Computed values

* Sr4Pt5Sn3 (Amm2): r2SCAN theoretical density 10.43 g/cm^3, E_compound − E_competing phases 121 meV/atom, cohesive energy per atom 4.60 eV per atom, density of states at the Fermi level 0.42 per eV per atom
* CsCrSe2 (R-3m): PBE theoretical density 5.33 g/cm^3, E_compound − E_competing phases 21 meV/atom, cohesive energy per atom 3.28 eV per atom
* Sr3Ni (Pnma): r2SCAN theoretical density 3.16 g/cm^3, cohesive energy per atom 2.51 eV per atom, density of states at the Fermi level 0.65 per eV per atom
* KAlH4P4O14 (P-1): r2SCAN+rVV10 theoretical density 2.66 g/cm^3, E_compound − E_competing phases -14 meV/atom, cohesive energy per atom 5.07 eV per atom
* Rb3CrCl5 (C2/c): r2SCAN+U theoretical density 2.95 g/cm^3, E_compound − E_competing phases 57 meV/atom
* RbAcTi2O6 (C2221): r2SCAN theoretical density 6.28 g/cm^3, E_compound − E_competing phases 121 meV/atom, cohesive energy per atom 6.27 eV per atom
* chlorine monofluoride (P1), spin polarization neglected: r2SCAN+rVV10 theoretical density 2.02 g/cm^3, cohesive energy per atom 1.52 eV per atom
* SrCaSn (Pnma): r2SCAN theoretical density 3.90 g/cm^3, E_compound − E_competing phases -48 meV/atom, cohesive energy per atom 3.19 eV per atom
* europium fluorochloride (Pnma): r2SCAN theoretical density 5.97 g/cm^3, E_compound − E_competing phases 36 meV/atom, cohesive energy per atom 4.92 eV per atom
* nickel perrhenate (P-3m1): r2SCAN+rVV10 theoretical density 5.63 g/cm^3, E_compound − E_competing phases -87 meV/atom
* NaAgSe (P4/nmm): r2SCAN theoretical density 5.36 g/cm^3, E_compound − E_competing phases -20 meV/atom, cohesive energy per atom 2.90 eV per atom
* GdPdAs (R3m): r2SCAN theoretical density 9.07 g/cm^3, E_compound − E_competing phases 37 meV/atom, cohesive energy per atom 4.90 eV per atom, density of states at the Fermi level 0.12 per eV per atom